Computed values

MnS (Fm-3m) by DFT-HSE06 => net spin moment 2.4 Bohr magnetons per atom
LaMn2Si2 (I4/mmm), (101) surface plane, thickness t = 11.3 Å by DFT-r2SCAN => computed VBM–CBM gap 0.0 eV
BaNi2As2 (C2/m) by SevenNet-l3i5 (machine-learned potential) => atomic volume 21 Å3/atom
In2Ga2AlN5 (Imm2), C replacing N (next to 2 Al and 2 In), 10% C substitution by DFT-PBEsol => unit cell dimension a 3.307 Å, unit-cell edge length b 16.50 Å, lattice parameter c 4.698 Å, average bond length at the dopant site (4 nearest neighbors) 2.064 Å, relative change in volume per atom 1.349 %